First-principles data

formula; theory; remark; static relative permittivity
amorphous Ge-Se-Te (38 at.% Se and 14 at.% Te, balance Ge); r2SCAN; a learned potential made the glass; 23.841